Formula  Symmetry  Theory  Volume-normalized absorption cross section of a small nanosphere in water (400–700 nm) [μm²/μm³]  Volume-normalized absorption cross section of a small nanosphere in water (700–1350 nm) [μm²/μm³]
Mg₃Rh₂Pd  P4/mmm  r2SCAN meta-GGA  24  5.6
La3Ir2CuIn3  P-62m  r2SCAN meta-GGA  15  5.2
Co6AlGe  P4/mmm  r2SCAN meta-GGA  18  5.2
SrRu₂As₂  I4/mmm  r2SCAN meta-GGA  18  6.4
LuIrH3  Cmcm  r2SCAN meta-GGA  17  1.2
Sr₂Ca₂Pt₃  R3̄m  r2SCAN meta-GGA  21  7.6
V6MoRu  Amm2  r2SCAN meta-GGA  9.7  3.5
Ba₂TiSe₃S  Immm  r²SCAN+rVV10  21  3.0
Ba₂PdSi  Amm2  r2SCAN meta-GGA  18  6.5
Y₇In₃C₂  Cmmm  r2SCAN meta-GGA  14  4.1
Ca12Ag6Al  Im-3  r2SCAN meta-GGA  44  6.3
Cu₃ZrSe₄  Amm2  r2SCAN meta-GGA  17  7.6
Ca₃Ni  Cmcm  r²SCAN+rVV10  38  6.8
WRh₆Sb  P4/mmm  r2SCAN meta-GGA  7.1  1.8
ScZrC  C2/m  r2SCAN meta-GGA  20  7.6
Pt₃Tl₂  P6₃/mmc  r2SCAN meta-GGA  13  3.6
SrCaPd2  Fm-3m  r2SCAN meta-GGA  35  4.5
MnRh₄Zn₃  Pmmm  r2SCAN meta-GGA  16  6.2
NaTl₂  I4/mmm  r2SCAN meta-GGA  9.9  5.5
Ta5NbRu4  C2/m  r2SCAN meta-GGA  8.8  3.2
CuAu  Imma  r2SCAN meta-GGA  30  1.5
Ca3GaAlSn2  Imm2  r2SCAN meta-GGA  11  4.5
Ba₂Ru₂Ge₂C  C2/m  r2SCAN meta-GGA  15  8.5
VCrPd  P4/nmm  r2SCAN meta-GGA  10  3.5
LaSc₂P₃  P3̄m1  r2SCAN meta-GGA  12  4.6
ScHfIrPt  F4̄3m  r2SCAN meta-GGA  25  5.3
Sc₅MgP₆  C2/m  r2SCAN meta-GGA  13  6.6
NiTiSnSe3  P21/m  r²SCAN+rVV10  11  4.2
Sc3NbN4  Cmmm  r2SCAN meta-GGA  27  11
Zr5Pd  P4/mmm  r2SCAN meta-GGA  16  4.3
AgInGa  Pmmm  r2SCAN meta-GGA  10  2.9
Sr₅Ca₂Sn₃N₂  Cmmm  r2SCAN meta-GGA  13  3.8